a fit to the RPA's screening (on r2SCAN's bands) run on rock-salt SrTe (space group Fm-3m, cubic) finished: inverse range of the screening = 1.15 Å⁻¹
a fit to the RPA's screening (on r2SCAN's bands) run on CdI (space group R-3m) finished: inverse range of the screening = 1.14 Å⁻¹